Computed values

* monoclinic Zn₂HgTe₃ [#8], V_Zn×, calculated in a cell of 30 atoms: r²SCAN theoretical maximum gap around the Fermi energy 1.023 eV, theoretical HOMO-LUMO energy gap ΔE_HL 0.000 eV
* triclinic Al₉CoMo₂ [#1], V_Al× (site 2 of 5), pure-element reservoirs, 36-atom supercell: r²SCAN formation enthalpy 1.9 eV